Computed values

[HSE06-D3(BJ)//r²SCAN+rVV10] amorphous SiO2 with 4.1 OH per nm², reaction O-H* + HfCl4 → O-HfCl3* + HCl at a full inhibitor layer of (tert-butyl)(dimethylamino)dimethylsilane (bound by SiMe2(tBu)(NMe2) + H* → SiC6H15* + C2H7N; 2.1 per nm²), 1.45 nm² cell (remark: not checked against measurements; one patch of a glass that a learned potential made; the slab has a lower form): transition-state energy (relative to the separated reactants) = 0.02 eV, activation barrier (from the adsorbed state) = 0.85 eV, shift of the transition-state energy by the inhibitor (inhibited less uninhibited surface, each at its best site) = 0.75 eV, reaction energy (from the separated reactants to the adsorbed products) = -0.20 eV, reaction energy (from the separated reactants to the separated products) = -0.03 eV
[r²SCAN+rVV10] bare TiN(100), reaction [C5H7O2]* + RuCpEt(CO)2 → [C5H7O2]Ru(C5H5)Et(CO)* + CO (RuCpEt(CO)2 = dicarbonyl(cyclopentadienyl)(ethyl)ruthenium) at a full inhibitor layer of acetylacetone (enol) (bound by Hacac → C5H7O2* + ½ H2; 3.4 per nm²), less one molecule per cell,, 1.78 nm² cell (remark: not checked against measurements; from a constrained structure, not a true saddle; other bonds change too): transition-state energy (relative to the separated reactants) = 2.80 eV
[r²SCAN+rVV10] amorphous HfO2 with 6.7 F per nm², reaction [C4H9S]* + MoCl5 → Cl* + [C4H9S]MoCl4 at a full inhibitor layer of butanethiol (bound by BuSH + F* → C4H9S* + HF; 4.2 per nm²), less one molecule per cell,, 1.19 nm² cell (remark: not checked against measurements; from a constrained structure, not a true saddle; one patch of a glass that a learned potential made; the slab has a lower form; the top may be a constrained point on the way into the layer): transition-state energy (relative to the separated reactants) = -0.48 eV
[r²SCAN+rVV10] bare Cu(111), reaction Ru(EtCp)2 → C14H17Ru* + H* (by C-H scission; Ru(EtCp)2 = bis(ethylcyclopentadienyl)ruthenium) at a full inhibitor layer of butylsilane (bound by SiH3(nBu) → SiC4H11* + ½ H2; 6.1 per nm²), less one molecule per cell,, 1.48 nm² cell (remark: not checked against measurements; an unconfirmed saddle): transition-state energy (relative to the separated reactants) = 1.96 eV, activation barrier (from the adsorbed state) = 2.81 eV, shift of the transition-state energy by the inhibitor (inhibited less uninhibited surface, each at its best site) = 2.01 eV
[optB88-vdW//r²SCAN+rVV10] bare (110) face of tungsten, reaction [C4H9S]* + LaCp3 → C5H5* + [C4H9S]La(C5H5)2 (LaCp3 = tris(cyclopentadienyl)lanthanum) at a full inhibitor layer of butanethiol (bound by BuSH → C4H9S* + ½ H2; 6.1 per nm²), less one molecule per cell,, A = 1.48 nm² per cell (remark: not checked against measurements; from a constrained structure, not a true saddle; the reference layer relaxed to a lower form): transition-state energy (relative to the separated reactants) = 4.01 eV, activation barrier (from the adsorbed state) = 5.03 eV
[HSE06-D3(BJ)//r²SCAN+rVV10] amorphous Al2O3 with 7.2 OH per nm², reaction O-[C5H10F3Si]* + MoO2Cl2 → O-MoO2Cl* + [C5H10F3Si]Cl at a full inhibitor layer of (dimethylamino)dimethyl(3,3,3-trifluoropropyl)silane (bound by SiMe2(C2H4CF3)(NMe2) + H* → SiC5H10F3* + C2H7N; 1.8 per nm²), less one molecule per cell,, 1.11 nm² cell (remark: not checked against measurements; one patch of a glass that a learned potential made; the slab has a lower form): transition-state energy (relative to the separated reactants) = 0.02 eV, activation barrier (from the adsorbed state) = 1.63 eV, reaction energy (from the separated reactants to the adsorbed products) = -1.19 eV, reaction energy (from the separated reactants to the separated products) = -0.51 eV
[r²SCAN+rVV10] bare Ru(0001), reaction Ru(tmm)(CO)3 → Ru(tmm)(CO)3* (between the inhibitors; Ru(tmm)(CO)3 = tricarbonyl(trimethylenemethane)ruthenium) at a full inhibitor layer of acetone (bound by acetone → C3H5O* + ½ H2; 4.4 per nm²), less one molecule per cell,, 1.57 nm² cell (remark: not checked against measurements; a lower path may exist; the inhibitors move aside, over an unknown barrier; the top may be a constrained point on the way into the layer): transition-state energy (relative to the separated reactants) = -0.03 eV, activation barrier (from the adsorbed state) = 0.66 eV
[rev-vdW-DF2//r²SCAN+rVV10] hydroxylated hexagonal La2O3(0001), with 10.0 OH per nm², reaction O-H* + Hf(NMe2)4 → O-Hf(NMe2)3* + HNMe2 (Hf(NMe2)4 = tetrakis(dimethylamido)hafnium) at a full inhibitor layer of butanethiol (bound by BuSH + OH* → C4H9S* + H2O; 5.8 per nm²), 1.20 nm² cell (remark: not checked against measurements; from a constrained structure, not a true saddle; the slab has a lower form; the surface has many forms, and lower ones may exist): transition-state energy (relative to the separated reactants) = 10.96 eV, activation barrier (from the adsorbed state) = 11.51 eV, shift of the transition-state energy by the inhibitor (inhibited less uninhibited surface, each at its best site) = 12.25 eV
[r²SCAN+rVV10] bare Mo(110), reaction [C5H7O2]* + MoF6 → F* + [C5H7O2]MoF5* at a full inhibitor layer of acetylacetone (enol) (bound by Hacac → C5H7O2* + ½ H2; 3.3 per nm²), 1.54 nm² cell (remark: not checked against measurements): transition-state energy (relative to the separated reactants) = 1.01 eV, reaction energy (from the separated reactants to the adsorbed products) = -0.96 eV